Computed values

compound, space group, theory, result
La₆ON₅, #12, DFT-r2SCAN, La 5d partial density of states at the Fermi level per eV per La atom 0.27; La 4f partial density of states at the Fermi level per eV per La atom 0.029; O 2p partial density of states at the Fermi level per eV per O atom 0.019; N 2p partial density of states at the Fermi level per eV per N atom 0.037
potassium barium actinium fluoride K₂BaAcF₈, #119, DFT-r2SCAN, Ba 5d partial density of states at the Fermi level per eV per Ba atom 0.019; Ac 6d partial density of states at the Fermi level per eV per Ac atom 0.007; Ac 5f partial density of states at the Fermi level per eV per Ac atom 0.11; F 2p partial density of states at the Fermi level per eV per F atom 1.85
TiFe₄Al intermetallic, #216, DFT-r2SCAN, Ti 3d partial density of states at the Fermi level per eV per Ti atom 0.27; Fe 3d partial density of states at the Fermi level per eV per Fe atom 0.35; Al 3p partial density of states at the Fermi level per eV per Al atom 0.27
Ta₄MoFe₃ intermetallic, #47, DFT-r2SCAN, Ta 5d partial density of states at the Fermi level per eV per Ta atom 0.57; Mo 4d partial density of states at the Fermi level per eV per Mo atom 0.34; Fe 3d partial density of states at the Fermi level per eV per Fe atom 0.59
MgAl, I41/a, DFT-r2SCAN, Al 3p partial density of states at the Fermi level per eV per Al atom 0.47
scandium hafnium titanium nitride ScHf₂Ti₃N₆, #12, DFT-r2SCAN, Sc 3d partial density of states at the Fermi level per eV per Sc atom 0.27; Hf 5d partial density of states at the Fermi level per eV per Hf atom 0.28; Ti 3d partial density of states at the Fermi level per eV per Ti atom 0.96; N 2p partial density of states at the Fermi level per eV per N atom 0.094
Sc4Mg3Ag2, C2/m, DFT-r2SCAN, Sc 3d partial density of states at the Fermi level per eV per Sc atom 1.09; Ag 4d partial density of states at the Fermi level per eV per Ag atom 0.044
RbMg(CO3)2, C2/c, DFT-r2SCAN, C 2p partial density of states at the Fermi level per eV per C atom 0.001; O 2p partial density of states at the Fermi level per eV per O atom 0.21
gallium niobium telluride GaNb₂Te₄, #14, r2SCAN+rVV10, Ga 4s partial density of states at the Fermi level per eV per Ga atom 0.069; Ga 4p partial density of states at the Fermi level per eV per Ga atom 0.10; Nb 4d partial density of states at the Fermi level per eV per Nb atom 0.91; Te 5s partial density of states at the Fermi level per eV per Te atom 0.011; Te 5p partial density of states at the Fermi level per eV per Te atom 0.19
V3Pd2, I4/mmm, DFT-r2SCAN, V 3d partial density of states at the Fermi level per eV per V atom 0.88; Pd 4d partial density of states at the Fermi level per eV per Pd atom 0.31
LaNi₃CuAl intermetallic, #187, DFT-r2SCAN, La 5d partial density of states at the Fermi level per eV per La atom 0.44; La 4f partial density of states at the Fermi level per eV per La atom 0.079; Ni 3d partial density of states at the Fermi level per eV per Ni atom 0.37; Cu 3d partial density of states at the Fermi level per eV per Cu atom 0.12; Al 3p partial density of states at the Fermi level per eV per Al atom 0.44
La₃Mg₂Ag₃ intermetallic, #193, DFT-r2SCAN, La 5d partial density of states at the Fermi level per eV per La atom 1.42; La 4f partial density of states at the Fermi level per eV per La atom 0.13; Ag 4d partial density of states at the Fermi level per eV per Ag atom 0.053
La₂Rh₃Au intermetallic, #166, DFT-r2SCAN, La 5d partial density of states at the Fermi level per eV per La atom 0.55; La 4f partial density of states at the Fermi level per eV per La atom 0.074; Rh 4d partial density of states at the Fermi level per eV per Rh atom 0.60; Au 5d partial density of states at the Fermi level per eV per Au atom 0.17
BaCoZnGa₂ intermetallic, #123, DFT-r2SCAN, Ba 5d partial density of states at the Fermi level per eV per Ba atom 0.58; Co 3d partial density of states at the Fermi level per eV per Co atom 0.40; Zn 3d partial density of states at the Fermi level per eV per Zn atom 0.006; Ga 4s partial density of states at the Fermi level per eV per Ga atom 0.008; Ga 4p partial density of states at the Fermi level per eV per Ga atom 0.20
copper germanide Cu₅Ge, #65, DFT-r2SCAN, Cu 3d partial density of states at the Fermi level per eV per Cu atom 0.10; Ge 4s partial density of states at the Fermi level per eV per Ge atom 0.069; Ge 4p partial density of states at the Fermi level per eV per Ge atom 0.54
Fe2Pd4Pt, Immm, DFT-r2SCAN, Fe 3d partial density of states at the Fermi level per eV per Fe atom 0.82; Pd 4d partial density of states at the Fermi level per eV per Pd atom 0.36; Pt 5d partial density of states at the Fermi level per eV per Pt atom 0.40
Ti₄W₂Si₃C₃, #15, DFT-r2SCAN, Ti 3d partial density of states at the Fermi level per eV per Ti atom 0.74; W 5d partial density of states at the Fermi level per eV per W atom 0.77; Si 3p partial density of states at the Fermi level per eV per Si atom 0.19; C 2p partial density of states at the Fermi level per eV per C atom 0.069
strontium zinc bismuth antimonide Sr₂ZnBiSb, #11, r2SCAN+rVV10, Sr 4d partial density of states at the Fermi level per eV per Sr atom 0.014; Zn 3d partial density of states at the Fermi level per eV per Zn atom 0.001; Bi 6s partial density of states at the Fermi level per eV per Bi atom 0.002; Bi 6p partial density of states at the Fermi level per eV per Bi atom 0.067; Sb 5s partial density of states at the Fermi level per eV per Sb atom 0.001; Sb 5p partial density of states at the Fermi level per eV per Sb atom 0.053
Y3Ir8Zn, R3m, DFT-r2SCAN, Y 4d partial density of states at the Fermi level per eV per Y atom 0.53; Ir 5d partial density of states at the Fermi level per eV per Ir atom 1.04; Zn 3d partial density of states at the Fermi level per eV per Zn atom 0.006
Sc₃RhInGa₂Ge₂, #38, DFT-r2SCAN, Sc 3d partial density of states at the Fermi level per eV per Sc atom 0.54; Rh 4d partial density of states at the Fermi level per eV per Rh atom 0.21; In 5s partial density of states at the Fermi level per eV per In atom 0.008; In 5p partial density of states at the Fermi level per eV per In atom 0.15; Ga 4s partial density of states at the Fermi level per eV per Ga atom 0.013; Ga 4p partial density of states at the Fermi level per eV per Ga atom 0.13
LaAu₂Zn intermetallic, #62, DFT-r2SCAN, La 5d partial density of states at the Fermi level per eV per La atom 0.94; La 4f partial density of states at the Fermi level per eV per La atom 0.094; Au 5d partial density of states at the Fermi level per eV per Au atom 0.047; Zn 3d partial density of states at the Fermi level per eV per Zn atom 0.007
Sc₂NiRhAl₄ intermetallic, #38, DFT-r2SCAN, Sc 3d partial density of states at the Fermi level per eV per Sc atom 0.92; Ni 3d partial density of states at the Fermi level per eV per Ni atom 0.34; Rh 4d partial density of states at the Fermi level per eV per Rh atom 0.32; Al 3p partial density of states at the Fermi level per eV per Al atom 0.39
HfZr₆Ti₂ intermetallic, #191, DFT-r2SCAN, Hf 5d partial density of states at the Fermi level per eV per Hf atom 0.85; Zr 4d partial density of states at the Fermi level per eV per Zr atom 0.55; Ti 3d partial density of states at the Fermi level per eV per Ti atom 1.50
Hf₅CoSn₃ intermetallic, #193, DFT-r2SCAN, Hf 5d partial density of states at the Fermi level per eV per Hf atom 0.88; Co 3d partial density of states at the Fermi level per eV per Co atom 0.74; Sn 5s partial density of states at the Fermi level per eV per Sn atom 0.013; Sn 5p partial density of states at the Fermi level per eV per Sn atom 0.14
ordered CuTe₀.₅Se₀.₅, #160, DFT-r2SCAN, Cu 3d partial density of states at the Fermi level per eV per Cu atom 0.48; Te 5s partial density of states at the Fermi level per eV per Te atom 0.015; Te 5p partial density of states at the Fermi level per eV per Te atom 1.17; Se 4p partial density of states at the Fermi level per eV per Se atom 0.88
LaAgZn₂ intermetallic, #63, DFT-r2SCAN, La 5d partial density of states at the Fermi level per eV per La atom 1.25; La 4f partial density of states at the Fermi level per eV per La atom 0.13; Ag 4d partial density of states at the Fermi level per eV per Ag atom 0.048; Zn 3d partial density of states at the Fermi level per eV per Zn atom 0.010
BaMg2Zn4Al, R-3m, DFT-r2SCAN, Ba 5d partial density of states at the Fermi level per eV per Ba atom 0.77; Zn 3d partial density of states at the Fermi level per eV per Zn atom 0.008; Al 3p partial density of states at the Fermi level per eV per Al atom 0.42
Hf₃Ni₂CuAl₃ intermetallic, #189, DFT-r2SCAN, Hf 5d partial density of states at the Fermi level per eV per Hf atom 0.55; Ni 3d partial density of states at the Fermi level per eV per Ni atom 0.33; Cu 3d partial density of states at the Fermi level per eV per Cu atom 0.059; Al 3p partial density of states at the Fermi level per eV per Al atom 0.19
Pd₃Bi intermetallic, #194, DFT-r2SCAN, Pd 4d partial density of states at the Fermi level per eV per Pd atom 0.53; Bi 6s partial density of states at the Fermi level per eV per Bi atom 0.17; Bi 6p partial density of states at the Fermi level per eV per Bi atom 0.64
magnesium copper arsenide MgCu₄As₂, #136, DFT-r2SCAN, Cu 3d partial density of states at the Fermi level per eV per Cu atom 0.080; As 4s partial density of states at the Fermi level per eV per As atom 0.025; As 4p partial density of states at the Fermi level per eV per As atom 0.24
calcium lanthanum germanide CaLa₃Ge₂, #26, DFT-r2SCAN, Ca 3d partial density of states at the Fermi level per eV per Ca atom 0.23; La 5d partial density of states at the Fermi level per eV per La atom 0.60; La 4f partial density of states at the Fermi level per eV per La atom 0.059; Ge 4s partial density of states at the Fermi level per eV per Ge atom 0.013; Ge 4p partial density of states at the Fermi level per eV per Ge atom 0.15
ThPd₆Hg intermetallic, #123, DFT-r2SCAN, Th 6d partial density of states at the Fermi level per eV per Th atom 0.44; Th 5f partial density of states at the Fermi level per eV per Th atom 0.077; Pd 4d partial density of states at the Fermi level per eV per Pd atom 0.26; Hg 5d partial density of states at the Fermi level per eV per Hg atom 0.048